1. tetragonal BaPr2Sc2O7 in P42/mnm, #136: GW (G₀W₀@r2SCAN) (remark: 4f levels left out) calculated Eg 5.9 eV
2. triclinic Hg4O3Br in P-1, #2: hybrid DFT (HSE06) calculated Eg 1.6 eV
3. tetragonal Th6RuSi2 in I4/mcm, #140: DFT (r2SCAN) calculated Eg 0.0 eV
4. monoclinic Cu2TcO3 in C2/m, #12: r2SCAN+rVV10 calculated Eg 0.4 eV
5. rhombohedral K3Ag3As2 in R-3m, #166: hybrid DFT (HSE06) calculated Eg 1.6 eV
6. tetragonal TlAgCdTe2 in I-4m2, #119: hybrid DFT (HSE06) calculated Eg 1.0 eV
7. K2AuSb in Cmcm: hybrid DFT (HSE06) calculated Eg 1.5 eV
8. cubic Cs3TeI in Pm-3m, #221: r2SCAN+rVV10 calculated Eg 1.5 eV
9. NbS2Cl2 in C2/m: HSEsol calculated Eg 2.5 eV [measured: band gap 1.89 eV (single crystal, 298 K, indirect, optical absorption)]
10. rhombohedral CsYTe2 in R-3m, #166: hybrid DFT (HSE06) calculated Eg 2.0 eV
11. GeSiH2Cl6 in Pmc21: GW (G₀W₀@r2SCAN) calculated Eg 8.4 eV
12. monoclinic Cs4PtCN2 in Cm, #8: hybrid DFT (HSE06) calculated Eg 2.5 eV
13. orthorhombic Rb2Ni3S4 in Fmmm, #69: hybrid DFT (HSE06) calculated Eg 2.3 eV
14. hexagonal HfS2 in P63mc, #186: DD-r2SCANH with spin-orbit coupling calculated Eg 2.2 eV [measured: HfS2 (P-3m1): band gap 1.9 eV]
15. monoclinic Si(TeO3)2 in P21, #4: hybrid DFT (HSE06) calculated Eg 4.7 eV
16. tetragonal Rb2CdGeSe4 in I-42m, #121: hybrid DFT (HSE06) calculated Eg 2.7 eV
17. tetragonal Ba3Lu2O5Cl2 in I4/mmm, #139: hybrid DFT (HSE06) calculated Eg 5.1 eV
18. Mg5ZnBi4 in P3m1: HSE06+D3 calculated Eg 0.0 eV
19. Hf2Ni2Sn in P-3m1: DFT (r2SCAN) calculated Eg 0.0 eV
20. tetragonal Li2MgCdBi2 in P-4m2, #115: r2SCAN+rVV10 calculated Eg 0.2 eV
21. Zr3Rh2IrBi3 in Imm2: hybrid DFT (HSE06) calculated Eg 1.5 eV
22. hexagonal GdCr3Si2 in P6/mmm, #191: DFT (r2SCAN) calculated Eg 0.0 eV
23. PtCd3Zn in P213: r2SCAN+rVV10 calculated Eg 0.0 eV
24. Cs2Ag2ZrS4 in C222: HSEsol calculated Eg 3.0 eV